Simulation summary

crystal & case & method & remark & enthalpy of mixing from the two-dimensional end members In$_5$GaSe$_6$ and Al$_5$GaSe$_6$ of the same structure type [meV atom⁻¹] \\
\hline
aluminum indium gallium selenide (Al$_3$In$_2$GaSe$_6$) & two-dimensional (2D) nanosheet & DFT (PBEsol) & doubtful: it includes the strain energy of another functional's geometry & -15.82 \\